First-principles data

We ran DFT-PBE on CoTiP [Pnma, no. 62] and found that its shear modulus is 131.5 GPa and its Young's modulus E is 327 GPa. When Ni2In-type NiFeGe is calculated with DFT-r2SCAN, the maximum local moment m_max is 2.79 μB, the net magnetization is 0.00 T, the magnitude of the spin polarization at the Fermi level is 0.0 % and the energy of the lowest non-ferromagnetic order relative to the ferromagnetic state is -51 meV per magnetic atom. When MnV3O6 [R3] is calculated with r2SCAN+rVV10, the theoretical density is 5.05 g cm⁻³, the E_hull (compound itself excluded from the hull) is 12 meV atom⁻¹, the cohesive energy (E_coh) is 6.10 eV atom⁻¹ and the total density of states (TDOS) at E_F is 0.45 per eV per atom. When ZnFe7 [Im-3m, no. 229] is calculated with DFT-r2SCAN, the net spin moment is 2.24 μB per atom. We ran r2SCAN+rVV10 on RuAgF6 [P42/mcm, no. 132] and found that its net spin moment is 0.00 μB per atom. We ran DFT-HSE06 on pyrite-type manganese disulfide and found that its calculated lowest direct bandgap is 2.40 eV. We ran DFT-PBE on strontium carbonate [Pnma, no. 62] and found that its calculated energy band gap is 4.66 eV. We ran DFT-r2SCAN on Pd5Ni3 [P4/mmm, no. 123] and found that its average volume per atom is 13.5 Å³ per atom. We ran DFT-r2SCAN on ScCuZnP2 [P-3m1] and found that its average volume per atom is 16.4 Å³ per atom. When Pd3NiAg4F12 [R3, no. 146] is calculated with r2SCAN+U, the net spin moment is 0.00 μB per atom. When Cu5LaS4 [P2/m, no. 10] is calculated with DFT-PBE, the net spin moment is 0.00 μB per atom. We ran DFT-r2SCAN on Ba2HfWO6 [Fm-3m] and found that its E_f is -3.11 eV atom⁻¹.